With r2SCAN, we obtain for Sc3B5As4P4 (space group Pm, #6) (remark: doubtful: it includes the strain energy of another functional's geometry) a Sc3B5As8–Sc3B5P8 mixing energy (Pm endmembers as reference) of -5.738 meV atom⁻¹.